First-principles data

With DFT-r2SCAN, we obtain for a (100)-oriented surface of Sb1 Sn1 [I-4m2] (5.9 Å film) (remark: doubtful: it includes the strain energy of another functional's geometry) a surface energy of 0.3 J/m².